DFT results

We ran r2SCAN+U+rVV10 on trigonal KNaWBr<sub>6</sub> in P-31c and found that its other spins edge below the valence band top is 0.62 eV and its other spins edge above the conduction band bottom is 1.12 eV.
We ran r2SCAN on cubic ZnPaF<sub>6</sub> in Fm-3m and found that its other spins edge below the valence band top is 4.41 eV and its other spins edge above the conduction band bottom is 0.32 eV.
When monoclinic Pu<sub>2</sub>I<sub>3</sub>F in C2/m is calculated with r2SCAN+rVV10, the other spins edge below the valence band top is 2.96 eV and the other spins edge above the conduction band bottom is 0.75 eV.
When monoclinic CsKAgF<sub>6</sub> in C2 is calculated with r2SCAN, the other spins edge below the valence band top is 1.03 eV and the other spins edge above the conduction band bottom is 0.32 eV.
When monoclinic Sr3EuN2Cl2 in Cm, no. 8 is calculated with r2SCAN, the other spins edge below the valence band top is 2.05 eV and the other spins edge above the conduction band bottom is 0.14 eV.
When NaTl3Np3S8 in R-3m is calculated with r2SCAN+rVV10, the other spins edge below the valence band top is 0.00 eV and the other spins edge above the conduction band bottom is 0.11 eV.
When rhombohedral Cs<sub>3</sub>Ce<sub>3</sub>ThSe<sub>8</sub> in R-3m is calculated with r2SCAN+rVV10, the other spins edge below the valence band top is 0.02 eV and the other spins edge above the conduction band bottom is 0.03 eV.
We ran r2SCAN+U on orthorhombic Na<sub>2</sub>CoFeF<sub>8</sub> in Cmmm and found that its other spins edge below the valence band top is 0.56 eV and its other spins edge above the conduction band bottom is 1.32 eV.
When hexagonal Sn<sub>4</sub>(PO<sub>4</sub>)<sub>3</sub> in P6<sub>3</sub> is calculated with r2SCAN, the other spins edge below the valence band top is 0.09 eV and the other spins edge above the conduction band bottom is 3.10 eV.
We ran r2SCAN+rVV10 on triclinic C<sub>16</sub>H<sub>30</sub>NiO<sub>6</sub> in P-1 and found that its other spins edge below the valence band top is 0.16 eV and its other spins edge above the conduction band bottom is 0.02 eV.
We ran r2SCAN+U on triclinic Mo<sub>2</sub>O<sub>2</sub>(PO<sub>4</sub>)(P<sub>2</sub>O<sub>7</sub>) in P-1 and found that its other spins edge below the valence band top is 1.20 eV and its other spins edge above the conduction band bottom is 0.02 eV.
When monoclinic RbCuVCl<sub>6</sub> in C2 is calculated with r2SCAN+U+rVV10, the other spins edge below the valence band top is 0.36 eV and the other spins edge above the conduction band bottom is 1.84 eV.